Simulation summary

Task: estimate the r2SCAN+rVV10 result for C in place of N at the 180° domain wall on (10-10) in wurtzite AlN (the zigzag inversion boundary IDB*, charge -1, one defect per 185 Å² of wall, wall moving held flat) (remark: not checked against measurements).
Answer: barrier to domain-wall motion in the defect-free reference, same wall area 6.034 eV

Task: estimate the HSE06 on r2SCAN+rVV10 geometries result for Ta-for-Al substitution at the (10-10) 180° domain wall of wurtzite-structure AlN (the zigzag inversion boundary IDB*, charge +2, one defect per 93 Å² of wall, wall moving held flat) (remark: not checked against measurements).
Answer: barrier to domain-wall motion in the defect-free reference, same wall area 3.071 eV

Task: estimate the LDA on r2SCAN+rVV10 geometries result for Ta substituting for Hf at the 180° domain wall on (010) in ferroelectric orthorhombic (Pca2_1) HfO2 (with the tetragonal pattern reversed and the polar layers in register, which is locally Pbca, charge +1, defect at (0, 0, 0) of the non-polar parent's cell, one defect per 53 Å² of wall, wall moving with oxygen crossing the cation plane) (remark: not checked against measurements).
Answer: barrier to domain-wall motion in the defect-free reference, same wall area 0.840 eV

Q: What does HSE06 on r2SCAN+rVV10 geometries give for V_O point defect at the 180° DW on (010) in o-HfO2 (Pca2_1) (with the tetragonal pattern reversed and the polar layers in register, which is locally Pbca, charge +1, defect at (0.25, 0.25, 0.25) of the non-polar parent's cell, 4-fold O site, one defect per 53 Å² of wall, wall moving with oxygen crossing the cation plane) (remark: not checked against measurements)?
A: The barrier to domain-wall motion in the defect-free reference, same wall area is 0.930 eV.

Q: What does PBEsol on r2SCAN+rVV10 geometries give for Sc substituting for Hf at the 180° domain wall on (100) in ferroelectric orthorhombic (Pca2_1) HfO2 (with the tetragonal pattern reversed and the polar layers in register, charge -1, defect at (0, 0, 0) of the non-polar parent's cell, one defect per 51 Å² of wall, wall moving with oxygen crossing the cation plane) (remark: not checked against measurements)?
A: The barrier to domain-wall motion in the defect-free reference, same wall area is 0.103 eV.

Q: What does HSE06 on r2SCAN+rVV10 geometries give for the La_Hf defect at the head-to-tail 90° (011) domain wall in Pca21 HfO2 (a twin that exchanges b and c, by the operation (a,c,b), charge -1, defect at (0, 0, 0) of the non-polar parent's cell, one defect per 74 Å² of wall, wall moving with oxygen staying in its cation tetrahedron) (remark: not checked against measurements)?
A: The barrier to domain-wall motion in the defect-free reference, same wall area is 0.060 eV.

Q: What does r2SCAN+rVV10 give for a vacancy of Ga at the 180° domain wall on (10-10) in wurtzite GaN (the zigzag inversion boundary IDB*, charge -3, one defect per 99 Å² of wall, wall moving held flat) (remark: not checked against measurements)?
A: The barrier to domain-wall motion in the defect-free reference, same wall area is 3.439 eV.

Task: estimate the HSE06 on r2SCAN+rVV10 geometries result for Ce substituting for Hf at the 180° domain wall on (100) in ferroelectric orthorhombic (Pca2_1) HfO2 (with the tetragonal pattern kept and the polar layers in register, charge 0, defect at (0, 0, 0) of the non-polar parent's cell, one defect per 51 Å² of wall, wall moving with oxygen staying in its cation tetrahedron) (remark: not checked against measurements; depends on the cell's width).
Answer: barrier to domain-wall motion in the defect-free reference, same wall area 0.337 eV

Q: What does r2SCAN on r2SCAN+rVV10 geometries give for La in place of Hf paired with a vacancy of O at the 180° domain wall on (100) in polar orthorhombic (Pca21) Hf0.5Zr0.5O2 (with the tetragonal pattern reversed and the polar layers in register, cations ordered in planes that alternate along c, charge +1, defect at (0, 0, 0) and (-0.25, -0.25, 0.25) of the non-polar parent's cell, 3-fold O site, one defect per 51 Å² of wall, wall moving with oxygen crossing the cation plane) (remark: not checked against measurements)?
A: The barrier to domain-wall motion in the defect-free reference, same wall area is 0.105 eV.

Q: What does HSE06 on r2SCAN+rVV10 geometries give for N substituting for O at the 180° domain wall on (010) in ferroelectric orthorhombic (Pca2_1) HfO2 (with the tetragonal pattern reversed and the polar layers in register, which is locally Pbca, charge -1, defect at (0.25, 0.25, 0.25) of the non-polar parent's cell, 4-fold O site, one defect per 53 Å² of wall, wall moving with oxygen staying in its cation tetrahedron) (remark: not checked against measurements)?
A: The barrier to domain-wall motion in the defect-free reference, same wall area is 1.934 eV.

Q: What does r2SCAN on r2SCAN+rVV10 geometries give for the V_Al–O_N complex at the 180° (21-30) domain wall in wurtzite AlN (an IDB* with a kink every 2½ cells, whose step moves those kinks, charge -2, defect at (0.333, 0.667, 0) and (0.333, 0.667, -0.5) of the non-polar parent's cell, one defect per 82 Å² of wall) (remark: not checked against measurements)?
A: The barrier to domain-wall motion in the defect-free reference, same wall area is 1.027 eV.

Q: What does r2SCAN on r2SCAN+rVV10 geometries give for wurtzite AlN with a nitrogen vacancy at a 180° domain wall on the (10-10) plane (the zigzag inversion boundary IDB*, at +4% biaxial strain across the polar axis, charge +1, one defect per 94 Å² of wall, wall moving held flat) (remark: not checked against measurements)?
A: The barrier to domain-wall motion in the defect-free reference, same wall area is 2.039 eV.